Simulation summary

We ran r²SCAN+rVV10 on CH4 adsorbed on GaN(0001) with 3/4 ML F (three F per four top Ga atoms) (molecular adsorption, coverage 0.95 nm⁻²) (remark: the slab has an unscreened polarization field; a bond of the surface opens) and found that its shortest bond from adsorbate C to surface Ga is 2.41 Å and its largest-magnitude change in C-H bond length on adsorption (signed) is 0.019 Å.